First-principles data

* CsFeS2O8 in P-3, N substituting for O (2-fold site), 12.5% N: GGA-PBEsol (remark: not the ground state) net spin magnetization integrated over the cell 4 Bohr magnetons, maximum local spin moment 2.840 Bohr magnetons
* Y2Sc4Ge3O2 in I4/mmm, neutral Y vacancy, 33-atom cell: GAM density of states N(E) averaged over approximately EF ± 0.4 eV 0.432 states/eV per atom